DFT results

[band alignment in G0W0 (on r2SCAN's bands)] BeTe in F-43m, (110) surface: ionization energy (G0W0) = 6.40 eV, EA (G0W0, most stable surface) = 3.16 eV
[band alignment in G0W0 (on r2SCAN's bands)] cadmium thiogallate (CdGa2S4), (100) facet (remark: about 0.5 eV less on a face of like energy): ionization energy (G0W0) = 8.48 eV, EA (G0W0, most stable surface) = 4.71 eV